Simulation summary

Within DFT-PBEsol, ZnAlAsS (R3m, No. 160) ((10-10) biaxial strain, ε = +1%) is found to have an energy relative to the unstrained cell of 1.802 meV/atom and a mean in-plane stress, positive in tension of 1.359 GPa.

Within rVV10, MgSbO2F (P21/m, No. 11) (+2% [001] uniaxial strain) is found to have an energy relative to the unstrained cell of 1.209 meV/atom and a uniaxial stress, positive in tension of 1.346 GPa.

BaGeAs2O8 (C2/m, No. 12) ((001) biaxial strain, ε = +0.5%) was studied in DFT (r2SCAN), where its energy relative to the unstrained cell equals 0.424 meV/atom and its mean in-plane stress, positive in tension equals 0.958 GPa.

GaAlNAs (P2221, No. 17) ((010) plane strained biaxially by +2%, remaining dimensions unchanged) was studied in DFT-PBEsol, where its energy relative to the unstrained cell equals 9.182 meV/atom and its mean in-plane stress, positive in tension equals 4.368 GPa.

Rb2PbCd2Se4 (C2/m) (+3% uniaxial strain along [010], other dimensions held) was studied in r2SCAN+rVV10, where its energy relative to the unstrained cell equals 4.579 meV/atom and its uniaxial stress, positive in tension equals 1.555 GPa.

Mg2GeO4 (Fd-3m) (+3.6% uniaxial strain along [001], other dimensions held) was studied in r2SCAN-L, where its energy relative to the unstrained cell equals 10.01 meV/atom and its uniaxial stress, positive in tension equals 9.218 GPa.

Within vdW-DF3-opt2, wurtzite cadmium(II) oxide ((10-10) biaxial strain, ε = +4.5%) is found to have an energy relative to the unstrained cell of 15.79 meV/atom and a mean in-plane stress, positive in tension of 3.677 GPa.

Within DFT (LDA), 2H-tin(IV) sulfide ((10-10) biaxial strain, ε = +1.6%) is found to have an energy relative to the unstrained cell of 2.582 meV/atom and a mean in-plane stress, positive in tension of 1.277 GPa.

Within SevenNet-0 (machine-learned potential), InGaAlVAs4 (Pm, No. 6) (+1.6% [100] uniaxial strain) is found to have an energy relative to the unstrained cell of 1.139 meV/atom and a uniaxial stress, positive in tension of 0.874 GPa.

Ba2CuO2F (R-3m, No. 166) ((0001) biaxial strain, ε = +2%) was studied in vdW-DF-cx, where its energy relative to the unstrained cell equals 2.926 meV/atom and its mean in-plane stress, positive in tension equals 1.089 GPa.

Within MACE-MPA-0 (machine-learned potential), cadmium selenide (P42/mnm, No. 136) (+1.2% shear deformation between [110] and [001]) is found to have an energy relative to the unstrained cell of 0.156 meV/atom and a shear stress of 0.131 GPa.

BSi2P (I-42d, No. 122) (+2.4% strain along [100], no Poisson relaxation) was studied in DFT (r2SCAN), where its energy relative to the unstrained cell equals 6.298 meV/atom and its uniaxial stress, positive in tension equals 5.560 GPa.

MgBeSn2P2As2 (P1, No. 1) ((001) biaxial strain, ε = +1%) was studied in PET-OMat-S (machine-learned potential), where its energy relative to the unstrained cell equals 1.346 meV/atom and its mean in-plane stress, positive in tension equals 0.863 GPa.

Ba2HfS4 (I4/mmm) (-0.75% biaxial strain in the (001) plane) was studied in SevenNet-0+D3(BJ) (machine-learned potential), where its energy relative to the unstrained cell equals 1.209 meV/atom and its mean in-plane stress, positive in tension equals -0.949 GPa.

Within DFT-PBEsol, MgCdSTe (P3m1, No. 156) (+1% strain along [0001], no Poisson relaxation) is found to have an energy relative to the unstrained cell of 0.631 meV/atom and a uniaxial stress, positive in tension of 0.764 GPa.

Within DFT-PBEsol, GeS2 (I-42d) (+1.2% uniaxial strain along [110]) is found to have an energy relative to the unstrained cell of 0.175 meV/atom and a uniaxial stress, positive in tension of 0.205 GPa.

Within hybrid DFT (HSE06), Cu2HgSnSe3Te (Cm, No. 8) ((010) biaxial strain, ε = -1%) is found to have an energy relative to the unstrained cell of 1.586 meV/atom and a mean in-plane stress, positive in tension of -0.971 GPa.

Within PET-OMAD-S (machine-learned potential), rutile SnO2 (P42/mnm) (+4.5% shear strain between [001] and [110]) is found to have an energy relative to the unstrained cell of 6.709 meV/atom and a shear stress of 3.959 GPa.

LiO (P-62m) (+3% uniaxial strain along [1-100]) was studied in PET-OMAD-S (machine-learned potential), where its energy relative to the unstrained cell equals 3.100 meV/atom and its uniaxial stress, positive in tension equals 4.055 GPa.

HgSc2Se2Te2 (C2, No. 5) ((001) biaxial strain, ε = +1.5%) was studied in SevenNet-0 (machine-learned potential), where its energy relative to the unstrained cell equals 1.683 meV/atom and its mean in-plane stress, positive in tension equals 0.515 GPa.

Ga2AlSb3 (I-4m2, No. 119) (+3.6% strain along [100], no Poisson relaxation) was studied in OFR2, where its energy relative to the unstrained cell equals 11.02 meV/atom and its uniaxial stress, positive in tension equals 3.357 GPa.

TlSbF4 (C2, No. 5) ((001) biaxial strain, ε = +2%) was studied in DFT (r2SCAN), where its energy relative to the unstrained cell equals 1.056 meV/atom and its mean in-plane stress, positive in tension equals 0.433 GPa.

Within rev-vdW-DF2, rock-salt barium monoxide (+2.4% strain along [001], no Poisson relaxation) is found to have an energy relative to the unstrained cell of 4.925 meV/atom and a uniaxial stress, positive in tension of 2.821 GPa.

WZ indium(III) phosphide (+0.5% [1-100] uniaxial strain) was studied in PBEsol+D3, where its energy relative to the unstrained cell equals 0.168 meV/atom and its uniaxial stress, positive in tension equals 0.422 GPa.

rock-salt ZnO (Fm-3m) (-1.5% uniaxial strain along [001]) was studied in rigid-ion Morse (force field), where its energy relative to the unstrained cell equals 1.792 meV/atom and its uniaxial stress, positive in tension equals -4.381 GPa.

TaNbAs4 (Cm) (+3% uniaxial strain along [001], other dimensions held) was studied in WC, where its energy relative to the unstrained cell equals 12.78 meV/atom and its uniaxial stress, positive in tension equals 7.611 GPa.

CaMg2Sb2 (P-3m1) (+1% biaxial strain in the (0001) plane) was studied in DFT (LDA), where its energy relative to the unstrained cell equals 1.403 meV/atom and its mean in-plane stress, positive in tension equals 1.016 GPa.

Within DFT (LDA), YScIn2N4 (P2/m, No. 10) ((001) biaxial strain, ε = +2.4%) is found to have an energy relative to the unstrained cell of 17.49 meV/atom and a mean in-plane stress, positive in tension of 9.051 GPa.

Within DFT (LDA), CaPb2SnTe4 (P4/mmm, No. 123) ((001) biaxial strain, ε = +2.4%) is found to have an energy relative to the unstrained cell of 14.29 meV/atom and a mean in-plane stress, positive in tension of 2.833 GPa.

In3BN3P (P3m1) (+2% biaxial strain in the (11-20) plane) was studied in DFT-PBEsol, where its energy relative to the unstrained cell equals 9.931 meV/atom and its mean in-plane stress, positive in tension equals 5.364 GPa.

Cd4S3Se (I4/mmm) (-2% uniaxial strain along [100]) was studied in r2SCAN-L, where its energy relative to the unstrained cell equals 4.279 meV/atom and its uniaxial stress, positive in tension equals -2.307 GPa.

Within PET-OMat-S (machine-learned potential), Ga2AlInAs3Sb (Cm, No. 8) ((100) plane strained biaxially by +2%, remaining dimensions unchanged) is found to have an energy relative to the unstrained cell of 8.612 meV/atom and a mean in-plane stress, positive in tension of 2.456 GPa.